Calculations on an O atom (in C2H4O2; bonded to H and C; donating an H bond to O) of reacted acetic acid (turned into C3H7O2 (with CH3 from the slab, on Si)) on amorphous SiO$_{2}$ surface with Si-CH$_{3}$ species at an areal density of 4.1 nm⁻² (coverage 0.69 per nm²) with r²SCAN on r²SCAN+rVV10 geometries (remark: one small patch, and a learned potential made the glass; other products may be lower) yield an initial-state Bader charge of O (no core hole) of -1.22 e, an O Bader charge (core-hole state, incl. hole charge) of -0.77 e and a ΔN$_{Bader}$ of the adsorbate (core-hole state minus ground state, overestimates charge transfer) of 0.28.